Calculations on tetragonal CdZnSi2As4 [I-4, No. 82] with HSE06 hybrid DFT yield a calculated E_gap of 1.70 eV.
With r2SCAN meta-GGA, we obtain for monoclinic CuCdGaS3 [Cm, No. 8] a calculated E_gap of 0.57 eV.
With r2SCAN meta-GGA, we obtain for rhombohedral Mg3CrO6 [R-3, No. 148] a calculated E_gap of 0.84 eV.
Calculations on C18H5BO2NSClF10 [P-1] with HSE06+D3 yield a calculated E_gap of 4.54 eV.
With HSE06 hybrid DFT, we obtain for monoclinic NaNiO2 a calculated E_gap of 2.43 eV.
Calculations on sillenite Bi12TiO20 with HSE06 hybrid DFT yield a calculated E_gap of 3.53 eV. As measured, it has a band gap of 3.1 eV (sillenite, single crystal).
Calculations on tetragonal Y2Ni2In [P4/mbm, No. 127] with HSE06 hybrid DFT yield a calculated E_gap of 0.00 eV.
Calculations on tetragonal Ru2Ge3 with HSE06 hybrid DFT yield a calculated E_gap of 0.77 eV. As measured, it has a band gap of 0.34 eV (high-temperature, thermal gap).
Calculations on K2SnTe4 [P21/c] with HSEsol yield a calculated E_gap of 1.64 eV.
With r2SCAN+U, we obtain for monoclinic Na2MgGeO4 [P2/c, No. 13] a calculated E_gap of 4.13 eV.
With HSE06 hybrid DFT, we obtain for monoclinic Cu2SiTe3 [Cc, No. 9] a calculated E_gap of 0.88 eV.
Calculations on monoclinic SrC4H4O6·H2O [P2_1, No. 4] with HSE06 hybrid DFT yield a calculated E_gap of 6.52 eV.
With r2SCANh, we obtain for hexagonal ZrPdPb [P6_3/mmc, No. 194] a calculated E_gap of 0.00 eV.
Calculations on trigonal CaAg2Te2 [P-3m1, No. 164] with HSE06 hybrid DFT yield a calculated E_gap of 1.83 eV.
Calculations on monoclinic Mg2Ge2SbP3 [C2, No. 5] with r2SCAN meta-GGA yield a calculated E_gap of 1.32 eV.
With HSE06 with spin-orbit coupling, we obtain for trigonal Li3YBi2 [P-3m1, No. 164] a calculated E_gap of 0.00 eV.